First-principles data

compound & system & method & remark & principal component of A(¹⁷⁷Hf) with the smallest absolute value [MHz] & ¹⁷⁷Hf HFC principal value A$_{ii}$ (second largest in magnitude) [MHz] & principal component of A(¹⁷⁷Hf) with the largest absolute value [MHz] \\
\hline
ferroelectric orthorhombic HfO$_2$ & hydrogen-hydrogen pair (H$_\text{i}$–H$_\text{i}$), charge +1, spin 1/2, about C1 symmetry, nucleus: Hf with 7 O at 2.13 to 2.21 Å and 1 H at 2.45 Å, 2.59 Å from the atom with the most spin & hybrid DFT (HSE06) & hardly checked against measurements for such a metal; this charge is never the stable one; the electron may be partly the host's own; the orbital term is left out, and may be large; the isotropic part lacks core polarization & -10.8 & -11.5 & 20.2 \\